crystal	symmetry	method	result
AgSc5Te8	F-43m	r²SCAN+rVV10	nearest neighbours (Ag–Te) 2.75 Å; nearest neighbours (Sc–Te) 2.78 Å
CsLiOs2O8	C2/m	DFT-r2SCAN	nearest neighbours (Os–O) 1.73 Å; nearest neighbours (Li–O) 2.05 Å; nearest neighbours (Cs–O) 3.12 Å
ScPtGa	Pnma	DFT-r2SCAN	nearest neighbours (Pt–Ga) 2.53 Å; nearest neighbours (Sc–Pt) 2.79 Å
TiV2Si2	P4/mbm	DFT-r2SCAN	nearest neighbours (Si–Si) 2.35 Å; nearest neighbours (V–Si) 2.45 Å; nearest neighbours (Ti–Si) 2.55 Å